Calculations on Sr4Zn in I4/m with PET-MAD-S 1.6 (machine-learned potential) yield an elastic stiffness coefficient c44 of 9.40 GPa, a Poisson's ratio from the Hill-averaged bulk and shear moduli of 0.312, a speed of sound (longitudinal, polycrystalline) of 2.498 km s⁻¹, an isotropic aggregate V_S of 1.306 km s⁻¹ and an elastic-constant Debye temperature T_D of 122.3 K.
With DFT-PBEsol, we obtain for chalcopyrite SnZnAs2 in I-42d, No. 122 an elastic stiffness coefficient c44 of 42.66 GPa, a Poisson's ratio from the Hill-averaged bulk and shear moduli of 0.277, a speed of sound (longitudinal, polycrystalline) of 4.348 km s⁻¹, an isotropic aggregate V_S of 2.417 km s⁻¹ and an elastic-constant Debye temperature T_D of 274.0 K. In the lab, SnZnAs2 (I-42d) shows a transverse speed of sound of 2.49 km/s and a Debye temperature of 271 K (chalcopyrite, calorimetric, 0 K value, low-temperature specific heat).
Calculations on In6Ag3Sr2 in P-62m, No. 189 with PET-MAD-S 1.6 (machine-learned potential) yield an elastic stiffness coefficient c44 of 19.49 GPa, a Poisson's ratio from the Hill-averaged bulk and shear moduli of 0.324, a speed of sound (longitudinal, polycrystalline) of 3.349 km s⁻¹, an isotropic aggregate V_S of 1.710 km s⁻¹ and an elastic-constant Debye temperature T_D of 191.9 K.
With PET-OMat-S (machine-learned potential), we obtain for Ag7Pd2Ca3 in R-3m, No. 166 an elastic stiffness coefficient c44 of 18.70 GPa and a Poisson's ratio from the Hill-averaged bulk and shear moduli of 0.353.